Computed values

When an O atom (neighbours Ga at 1.82 Å (which has 4 O), Ga at 1.82 Å (3 O), In at 2.16 Å (6 O); 3.1 Å from the defect) at an O vacancy with one H 2.3 Å away (charge 0; as H on metal; the missing O was bonded to 1 Ga and 2 Zn; the metals nearest to the vacant site are Ga at 1.6 Å, Zn at 2.0 Å, Zn at 2.7 Å, Ga at 3.0 Å and Ga at 3.7 Å) in low-density amorphous structure of InGaZnO₄ at 5.53 grams per cubic centimetre is calculated with DFT (r2SCAN) (remark: a learned potential made the glass; the structure isn't a minimum in HSE06; it may ionize in a larger cell; this form is never the stable one in HSE06), the l = 0 component of the spin population in the atom's PAW augmentation sphere is 0.006 electrons and the p-electron spin moment of the atom within its PAW sphere is 0.035 electrons.